With DFT-r2SCAN, we obtain for HfNi7Mn8 in Cmmm (middle pair) a minimum distance between the two hafnium atoms of 4.067 Å.
Calculations on orthorhombic HfIn7Bi8 in Imm2 (middle pair) with DFT-PBEsol yield a minimum distance between the two hafnium atoms of 3.976 Å.
Calculations on orthorhombic HfPb5O8 in Cccm (close pair) with DFT-HSE06 yield a minimum distance between the two hafnium atoms of 3.244 Å.